HSE06 run on rock-salt PbSe (Fm-3m, no. 225), lead-site tungsten finished: closest tungsten–selenium distance, charge state +4 = 2.50 Å, off-center distance of the W dopant, charge state +4 = 0.01 Å, closest tungsten–selenium distance, charge state +3 = 2.57 Å, off-center distance of the W dopant, charge state +3 = 0.01 Å, closest tungsten–selenium distance, charge state +2 = 2.60 Å, off-center distance of the W dopant, charge state +2 = 0.04 Å
DD-PBE0 on HSE06 geometries run on diamond cubic Si (Fd-3m), In on Si's site next to Se on Si's site, charge 0, spin 1/2, about C3v symmetry, nucleus: Si with 3 Si at 2.34 Å and 1 Se at 2.48 Å, with the most spin, mean of 3 alike (remark: probably depends on the cell's size) finished: N↑ − N↓ in the atom's Voronoi cell = 0.112 electrons
ωB97M-V//r²SCAN+rVV10 run on GaF3(01-12) at its fivefold site, ligand transfer F* + SiHCl(CH3)2 → H* + SiFCl(CH3)2, which hands H to a top Ga atom (originally bonded to 5 F), 2.01 nm² cell (remark: not checked against measurements) finished: adsorption energy of the unreacted molecule (negative = exothermic) = -1.10 eV, overall reaction energy, separated reactants to separated products = -0.12 eV, energy of the adsorbed product state with respect to the separated reactants = -1.00 eV, desorption energy of the gaseous reaction product = 0.88 eV
PBEsol run on oxygen-deficient Sc-doped rutile TiO2 (2 Ti-site Sc and 1 O vacancy in 8 f.u.), film orientation: (101), in-plane lattice: clamped to MoO2, space group: P1, configuration: lowest in energy found (remark: not checked against measurements; the film keeps a shear from its dopants' order) finished: in-plane strain imposed via the basal lattice parameter (positive = tensile) = 4.28 %, in-plane misfit strain from the c lattice constant (tensile positive) = -8.86 %
r²SCAN+rVV10 on rev-vdW-DF2 geometries run on bare rutile SnO2(110), ordered monolayer of the phosphonic acid C8H19O3P (R-PO(OH)2 → RPO3H* + H*, R = octyl, H* on a surface anion), 2.33 molecules per nm², 1 per cell (remark: this kind of calculation missed its lab check; sensitive to the slab's thickness; such changes were mostly too negative; protons moved, so the layer isn't quite the equation's product) finished: WF shift vs. uncoated substrate (flat-band vacuum-level step) = -1.28 eV
LAK on r²SCAN geometries run on CdTe (space group F-43m) doped with 2.3×10²⁰ cm⁻³ P occupying 1.56% of the Te sublattice, neutral dopants in a periodic supercell, lattice constants fixed at the undoped r2SCAN+rVV10 values, without SOC (remark: not checked against measurements) finished: Fermi level position below the valence band maximum = 0.077 eV, CBM position above E_F = 1.465 eV
PBEsol + non-self-consistent spin-orbit coupling on rescaled r²SCAN geometries run on HfN (Fm-3m, no. 225), unsupported (100) film with a thickness of 2.93 nm, made, thickness of 13 atomic planes finished: N(E_F) = 0.281 states/(eV atom)
r²SCAN on r²SCAN+rVV10 geometries run on hydroxyl-terminated α-Al2O3(0001) at a bridging OH coverage of 15.3 nm⁻², C atom (in a molecule with no bond to the surface; bonded to H and 2 C) of intact adsorbed 2,2,6,6-tetramethyl-3,5-heptanedione (enol), surface coverage 0.73 nm⁻² finished: net Bader charge of the carbon atom in the ground state = 0.09 e, C Bader charge (core-hole state, incl. hole charge) = -1.25 e, increase in the adsorbate's Bader electron population with the core hole (an overestimate of the charge transfer) = 0.07
r²SCAN run on amorphous In-Ga-Zn oxide (In:Ga:Zn = 1:3:2), Zn atom (bonded to 4 O; 2.82 Å from the defect) at interstitial H (charge -1; as a hydroxyl; nearest metals Zn at 2.4 Å, Zn at 2.4 Å, Zn at 2.4 Å, Ga at 2.6 Å and In at 2.7 Å) (remark: such values missed their lab check; a learned potential made the glass; metals trap two of the electrons, and in HSE06 such forms are almost never as stable as charge +1; includes a lasting rearrangement of the glass) finished: ⁶⁷Zn NQCC (C_Q) = 8.8 MHz, EFG tensor asymmetry = 0.56
HISS run on monoclinic HfO2, oxygen-site carbon next to hafnium-site lanthanum, O sublattice position coordinated by 3 Hf atoms, mean separation 2.08 Å, total spin magnetization 0 μB (charge state +3), 1 μB (charge state +2) (remark: it has rearranged away from the named sites; such barriers missed their lab check, and real ones can be far lower) finished: electron capture barrier from Marcus theory (initial charge state +3) = 0.35 eV
HSE06 run on O monovacancy close to the am-SiO2/beta-Ga2O3(010) heterointerface, 0.8 Å into the β-Ga2O3 from interface 1, at a site bonded to 2 Ga + 1 Si (remark: one site in one model) finished: net spin moment, q = +2 = 0.00 Bohr magnetons, d_min(Si-Ga) across the vacancy, q = +2 = 3.11 Å
r²SCAN run on WSi2 (I4/mmm, no. 139), tungsten vacancy defect (remark: not checked against measurements; uses lower magnetic states in which it wasn't relaxed) finished: ΔV_m (c axis) = 9.7 Å^3, Vineyard attempt frequency along c = 820 THz, absolute value of the imaginary vibrational frequency at the transition state for the jump along the c axis = 2.4 THz
LDA run on polar Pca2₁ phase of Hf0.5Zr0.5O2 with 3.12 cat.% Ba and compensating vacancies on 1.56% of O sites, film orientation (001), biaxial strain +3%, one Zr16Hf15BaO63 SQS, switching path: uniform, via Pbcm, oxygen through the cation planes (remark: not checked against measurements) finished: polarization reversal barrier = 139.1 meV per formula unit, energy of the switched state relative to the initial state, with the dopant sites unchanged = 0.8 meV per formula unit, spontaneous polarisation along c, taken as half the switched charge = 67.7 μC/cm2
r²SCAN run on a-Ga2O3, Ga atom (bonded to 4 O at 1.77 to 1.95 Å), non-defective cell, melt-quench realization 7 (remark: such values missed their lab check; a learned potential made the glass; the sign means little, as η is near 1) finished: ⁷¹Ga quadrupole coupling constant (C_Q) = 23.4 MHz, EFG tensor asymmetry = 1
rev-vdW-DF2 run on Cl transfer from adsorbed SiHCl3 to the Ni/Si-terminated NiSi(010) surface (unit cell with b < a < c) to give SiHCl2* and Cl* (remark: this method missed its lab check) finished: E_a from the adsorbed reactant = 0.27 eV, E_a,app (from the gas-phase reactant) = -0.75 eV
r²SCAN+rVV10 with HSE06 band edges run on galena (PbS) (Fm-3m), Sb on S's site, in the growth that favours it most, with chemical potentials relative to the elements of 0 eV for Sb and -1.26 eV for S (remark: not checked against measurements) finished: formation energy at the VBM for charge state +1 = 1.67 eV, formation energy at the VBM for charge state -1 = 1.11 eV, formation energy ΔE_f with the Fermi level at the center of the bandgap = 0.71 eV
rev-vdW-DF2 run on clean Pd(111), ordered monolayer of the thiol C8H18S (R-SH → RS* + ½ H2, R = octyl) (remark: this kind of calculation missed its lab check; r2SCAN+rVV10's magnetism here may be an artefact) finished: most favourable monolayer density in terms of energy per molecule (of 3.81, 4.36 and 5.09) = 3.81 molecules/nm²
PBEsol ΔSCF on HSE06 geometries run on HfO2 on Si(001), O atom (bonded to 3 Hf at 2.01 to 2.25 Å; 0.4 Å from the defect's centre; 5.1 Å into the amorphous HfO2 from the interface) at an O vacancy (charge +2; 5.3 Å into the amorphous HfO2 from the interface) in a stack (remark: atoms' shifts narrowly missed their lab check; one small model of the interface; includes a wider rearrangement of the stack; atoms move off their sites; the defect has rebonded away from its first site; not converged with the cell's size) finished: ΔBE (O 1s, same atom, with defect minus without) = 0.61 eV, ΔE_B^initial(O 1s) vs. the same atom without the defect = 0.63 eV
PBEsol on HSE06 geometries run on rutile TiO2, titanium-site tungsten, charge 0, spin 1, about Cs symmetry, nucleus: O with 2 Ti at 1.96 to 2.02 Å and 1 W at 1.98 Å, 3.47 Å from the atom with the most spin, mean of 2 alike finished: ¹⁷O A_iso = 0.58 MHz, ¹⁷O anisotropic hfi parameter (A∥ − a)/2 = -2.41 MHz, e²qQ/h for ¹⁷O = -1.32 MHz, N↑ − N↓ in the atom's Voronoi cell = 0.038 electrons
LC-ωPBE-D3(BJ)/SMD//B3LYP-D4 run on aqueous-phase reaction Al(OH)2(H2O)-NHAl(OH)2(H2O) + H2C2O4 breaking the Al-N bond (cluster model of AlN), extra explicit waters: 3, etchant: 1 M, path: new group binds to the metal first (remark: this method missed its lab check; includes the metal's uptake of water; the metal may hold too few waters; forms with a further bridge, which can be much lower, were left out) finished: Gibbs free energy of the reactant complex relative to the separated reactants at 25 °C = -42.4 kJ/mol, ΔG_TS1 relative to the sum of the isolated reactants (Al–O bond making, T = 25 °C) = -7.7 kJ/mol, G_rel of the 1st intermediate (intact bond, new metal-bound group other than H2O, T = 25 °C, referenced to separated reactants) = -55.8 kJ/mol, free energy of intermediate 2, with the bond unbroken and a new non-aqua ligand on the metal centre, relative to the isolated reactants at 25 °C = -101.9 kJ/mol, ΔG(separated reactants → Al-N cleavage TS3) at 25 °C = -25.0 kJ/mol, Gibbs free energy change from the separated reactants to the product complex at 25 °C = -136.3 kJ/mol
PBE0-D3(BJ) run on the gas-phase reaction HfCpH3 → HfCpH2 + H (remark: not checked against measurements) finished: entropy of reaction, ΔS_rxn (T = 298 K, P = 1 bar) = 117 J/(mol K)
binary-encounter-Bethe (BEB) theory on G0W0 levels//ωB97X-D3(BJ) run on gaseous BMe2(OCH2CF3), name: dimethyl(2,2,2-trifluoroethoxy)borane (remark: not checked against measurements) finished: electron-impact ionisation rate coefficient for Maxwellian electrons at kT = 2 eV = 1.3e-16 m³/s, electron-impact ionisation rate coefficient for Maxwellian electrons at kT = 3 eV = 1.5e-15 m³/s, electron-impact ionisation rate coefficient for Maxwellian electrons at kT = 5 eV = 1.4e-14 m³/s, electron-impact ionisation rate coefficient for Maxwellian electrons at kT = 10 eV = 8.9e-14 m³/s
r²SCAN+rVV10 with HSE06 band edges run on gamma-InSe, interstitial carbon atom (remark: a lower state may be missing; a charge may not be stable) finished: (+/0) donor level above the valence band = 0.26 eV, (+/0) donor level below the conduction band = 0.90 eV, (0/−) acceptor level above the valence band = 0.47 eV, (0/−) acceptor level below the conduction band = 0.69 eV
r²SCAN on HSE06 geometries run on hexagonal GaN, gallium-site manganese next to a gallium vacancy defect, charge 0, spin 5/2, about Cs symmetry, nucleus: Mn with 4 N at 1.72 to 1.98 Å, part of the defect and with the most spin (remark: transition-metal guests' couplings missed their lab check; may be spin-contaminated; the orbital term is left out, and may be large) finished: isotropic ⁵⁵Mn HFC a_iso = -43.4 MHz, A_aniso(⁵⁵Mn) (A∥ = A_iso + 2A_aniso) = -30.2 MHz